Calculated properties

hydroxylated monoclinic HfO2(-111), with 2.3 terminal OH and 2.3 bridging OH per nm², then modified (OH replaced by F: 3.1 per nm²), recoil ejection of HfF from the surface, kick along the outward normal to the group HfF as a whole with ligands that it shared with its neighbours, which has 6 Hf-O and 1 F-Hf bonds to the surface and whose Hf lies 2.66 Å below the highest atom, 1.31 nm² cell at 0 K, one trajectory after a recoil of 22.49 eV, the departing fragment being the kicked atoms with any ligands that hung on them, less any that have broken away / r2SCAN molecular dynamics (remark: may be off, as the trajectory didn't conserve energy well) / departing fragment's kinetic energy normal to the surface at 259.3 fs 2.35 eV
GaN, Li_Ga–Zn_Ga pair, M_tot = 1 μ_B at q = 0, M_tot = 2 μ_B at q = -1, metastable state at q = -1 / HSE06 (remark: such energies were too low in their lab check) / vertical optical ionization energy, electron to the conduction band, initial charge state -1 1.38 eV / vertical emission energy for radiative hole capture at charge state -1 1.83 eV